{"formula": "Ba2FeMo2NiO12Sr2", "sg": "Pmmm", "xc": "DFT-r2SCAN", "energy of formation [eV per atom]": -2.54}
{"formula": "BeCd2MgS4", "sg": "C2221", "xc": "DFT-HSE06", "energy of formation [eV per atom]": -1.02}
{"formula": "Hf4N3Sn2", "sg": "C2/m", "xc": "DFT-r2SCAN", "energy of formation [eV per atom]": -1.27}
{"formula": "C3Ce2Ta2", "sg": "C2/m", "xc": "DFT-r2SCAN", "energy of formation [eV per atom]": -0.57}
{"formula": "AlO3Sb", "sg": "R-3", "xc": "vdW-DF3-opt2", "energy of formation [eV per atom]": -2.34}
{"formula": "LiMgNaSbSe4Tl", "sg": "R3m", "xc": "DFT-r2SCAN", "energy of formation [eV per atom]": -0.95}
{"formula": "C2NbTa", "sg": "P4/nmm", "xc": "DFT-r2SCAN", "energy of formation [eV per atom]": -0.67}
{"formula": "Ca2HfGeO6", "sg": "P21/c", "xc": "DFT-HSE06", "energy of formation [eV per atom]": -2.90}
{"formula": "Co2Ga3Li2", "sg": "I4/mmm", "xc": "r²SCAN+rVV10", "energy of formation [eV per atom]": -0.20}
{"formula": "NiPt3Si4", "sg": "Pm", "xc": "DFT-PBEsol", "energy of formation [eV per atom]": -0.70}
{"formula": "La3RuPt2In3", "sg": "P-62m", "xc": "DFT (LDA)", "energy of formation [eV per atom]": -0.78}
{"formula": "N10Nb2Zr7", "sg": "P63/mmc", "xc": "DFT-PBEsol", "energy of formation [eV per atom]": -1.60}
{"formula": "strontium pyroantimonate (Sr2Sb2O7)", "sg": "Fd-3m", "xc": "r²SCAN+rVV10", "energy of formation [eV per atom]": -2.33}
{"formula": "InZr3", "sg": "Pm-3n", "xc": "DFT-r2SCAN", "energy of formation [eV per atom]": -0.28}
{"formula": "Ca2I3SbSr", "sg": "P4/mmm", "xc": "DFT-r2SCAN", "energy of formation [eV per atom]": -1.68}
{"formula": "As4Co3NiTe4", "sg": "R3", "xc": "DFT-r2SCAN", "energy of formation [eV per atom]": -0.19}